DFT results

r2SCAN+rVV10 run on orthorhombic Cs2NiMoSe4 (Fddd) finished: density of states effective mass for electrons = 3.7 m₀, conduction band effective density of states Nc at 300 K = 1.8e+20 cm^-3, splitting between the lowest and second-lowest conduction bands = 0.00 eV, mh* = 3.3 m₀, density-of-states mass md* for holes = 7.3 m₀, hole effective density of states (Nv) at 300 K = 5e+20 cm^-3